{"compound": "3C-SiC", "system": "Ir substitutional on Si (Ir_Si), 3C polytype, charge 0, spin 1/2, about Cs symmetry, nucleus: C with 4 Si at 1.88 to 1.89 Å, 4.77 Å from the atom with the most spin, mean of 2 alike, the 3rd highest in isotropic coupling's size of 4 such", "method": "r2SCAN on HSE06 geometries", "remark": "probably depends on the cell's size", "spin density integrated over the atom's Voronoi cell [electrons]": 0.007}
{"compound": "AlN", "system": "Os substitutional on Al (Os_Al), charge -2, spin 3/2, about C3v symmetry, nucleus: Os with 4 N at 2.10 to 2.21 Å, part of the defect and with the most spin", "method": "DD-PBE0 on HSE06 geometries", "spin density integrated over the atom's Voronoi cell [electrons]": 1.974}